Calculated properties

CdVO<sub>3</sub>F (No. 11) by r2SCAN → average Cd Bader charge 1.46 e, average V Bader charge 2.35 e, average O Bader charge -1.01 e, average F Bader charge -0.76 e
Sc3Rh2Al9 (Immm) by r2SCAN → average Sc Bader charge 1.48 e, average Rh Bader charge -3.22 e, average Al Bader charge 0.22 e
Ba<sub>2</sub>Ag<sub>4</sub>SbAs<sub>3</sub> (No. 115) by r2SCAN → average Ba Bader charge 1.34 e, average Ag Bader charge -0.09 e, average Sb Bader charge -0.14 e, average As Bader charge -0.73 e
La<sub>2</sub>MgRu (No. 63) by r2SCAN+rVV10 → average La Bader charge 0.99 e, average Mg Bader charge 0.14 e, average Ru Bader charge -2.13 e
Mg<sub>4</sub>Ni<sub>3</sub>Rh (No. 166) by r2SCAN → average Mg Bader charge 1.57 e, average Ni Bader charge -1.41 e, average Rh Bader charge -2.04 e
Y11Cu4Zn9 (Cmmm) by r2SCAN → average Y Bader charge 1.50 e, average Cu Bader charge -1.37 e, average Zn Bader charge -1.22 e
C<sub>11</sub>H<sub>18</sub>O<sub>3</sub> (No. 4) by r2SCAN+rVV10 → average C Bader charge 0.23 e, average H Bader charge 0.06 e, average O Bader charge -1.19 e
Sc<sub>2</sub>TaMn<sub>5</sub>B<sub>2</sub> (No. 127) by r2SCAN → average Sc Bader charge 1.49 e, average Ta Bader charge 0.17 e, average Mn Bader charge -0.17 e, average B Bader charge -1.15 e
BaEr2S4 (Pnma) by r2SCAN → average Ba Bader charge 1.49 e, average Er Bader charge 1.99 e, average S Bader charge -1.37 e
Y2HfPt3Si4 (P-4m2) by r2SCAN → average Y Bader charge 1.79 e, average Hf Bader charge 1.51 e, average Pt Bader charge -2.13 e, average Si Bader charge 0.33 e
ScTaNb<sub>2</sub>C<sub>4</sub> (No. 10) by r2SCAN → average Sc Bader charge 1.71 e, average Ta Bader charge 2.04 e, average Nb Bader charge 1.88 e, average C Bader charge -1.88 e
Ba<sub>2</sub>N<sub>2</sub>I (No. 15) by r2SCAN+rVV10 → average Ba Bader charge 1.32 e, average N Bader charge -0.92 e, average I Bader charge -0.80 e